DFT results

HSEsol predicts that Sr2NiUO6 [P21/c] (remark: the magnetic order is undecided) has a largest atomic moment of 1.69 μB and a magnetisation of 0.00 T.
r2SCAN meta-GGA gives ZnIn2SnP4(211) [I-42m, no. 121] a surface energy of 0.83 J/m2.
isotropic Eliashberg theory in r2SCAN predicts that Pr2Cu2Sn3 [Cmcm, no. 63] has a superconducting temperature by isotropic Eliashberg theory in r2SCAN of 0.0 K.
r2SCAN meta-GGA predicts that Y3PbC [Pm-3m, no. 221] has a bulk modulus of 83 GPa.
r2SCAN+rVV10 predicts that Y3ScS6 [P2_1/m, no. 11] has a formation energy of -2.38 eV/atom.
r2SCAN meta-GGA predicts that Mn3Fe [Pmmm, no. 47] has a formation energy of 0.04 eV/atom.
an optimally tuned hybrid (PBE-based, with a spin-orbit correction) gives Cu2MgSiTe3S [Cm] a computed excess of the least direct gap over the band gap, by the optimally tuned hybrid of 0.05 eV.
r2SCAN+rVV10 predicts that PrGeO(10-14) [R-3m, no. 166] has a surface energy of 0.94 J/m2.